Computed values

| formula | symmetry | theory | remark | heat of formation [eV per atom] |
|---|---|---|---|---|
| AuClI2Na4 | P2/m | PBEsol+D3 | - | -1.26 |
| CaSe3Zn2 | P3m1 | PET-OMat-S (machine-learned potential) | - | -0.99 |
| GePtRh | F-43m | LDA | - | -0.35 |
| Ca6SnPbNF | F-43m | revTPSS | - | -1.28 |
| Br6InNa2Sc | R3 | r2SCAN+SOC | - | -1.74 |
| ordered LiIn0.5Al0.5Se2 | I-4 | vdW-DF2 | - | -1.15 |
| BeGe2MgP4 | I-4 | HSE06 | doubtful: it includes the strain energy of another functional's geometry | -0.31 |
| Al4SrY | F-43m | LDA | - | -0.40 |
| Zn2SnSe3S | Cm | PET-OMat-S (machine-learned potential) | - | -0.55 |
| chalcopyrite AgAlSe2 | - | HSE06 | - | -0.77 |
| CdPbSe2 | P4/mmm | r²SCAN | - | -0.61 |
| Br2Cs2I4Th | C2/m | r²SCAN | - | -1.95 |
| CuNZr2 | R-3m | LAK | doubtful: it includes the strain energy of another functional's geometry | -0.87 |
| AgAuCu | I4mm | LDA | doubtful: it includes the strain energy of another functional's geometry | 0.02 |
| Zr2Zn | I4/mmm | HSE06 | doubtful: it includes the strain energy of another functional's geometry | -0.20 |
| La2PdAl6 | P-3m1 | PET-MAD-S 1.6 (machine-learned potential) | - | -0.58 |
| ReSiTi | P-62m | PET-OMAD-S (machine-learned potential) | - | -0.77 |
| AlCo2Si | P4/mmm | PBEsol | - | -0.62 |
| ordered HgTe0.75Se0.25 | P-43m | PBEsol | - | -0.15 |
| Cd2AlNO2 | Cmc21 | SevenNet-l3i5 (machine-learned potential) | - | -1.23 |
| BaZn2Al | R-3m | PBEsol | - | -0.18 |
| Li2O4Pd3 | Immm | MACE-MPA-0 (machine-learned potential) | - | -1.01 |
| MoAl2 | Cmcm | r²SCAN | - | -0.33 |
| AlIn2Sb3 | Cm | PET-OMAD-S (machine-learned potential) | - | 0.01 |
| GeHf2 | I4/mcm | r²SCAN | - | -0.72 |
| NaPbSb | F-43m | MACE-MPA-0 (machine-learned potential) | - | -0.20 |
| Li2AuAs | P63/mmc | PET-OMat-S (machine-learned potential) | - | -0.58 |
| B4Ta3 | Immm | LDA | doubtful: it includes the strain energy of another functional's geometry | -0.81 |
| F6PbRu | R-3 | BEEF-vdW | doubtful: it includes the strain energy of another functional's geometry | -2.10 |
| Sc2BiAsO6 | R3m | optB88-vdW | - | -2.59 |
| AgAu3Ca8 | P422 | N12 | - | -0.36 |
| Cu8Ga | I4/mmm | SG4 | - | -0.06 |